{"compound": "chlorinated monoclinic HfO2(-111), with 2.3 terminal Cl and 6.9 bridging Cl per nm²", "system": "MoOCl4 adsorbed, 1.31 nm² cell", "method": "r²SCAN+rVV10", "remark": "includes the strain of a crowded layer", "shortest adsorbate–surface Mo–Cl distance (Mo of the adsorbate, Cl of the surface) [Å]": 3.11, "net Bader charge on the adsorbed molecule [e]": -0.02}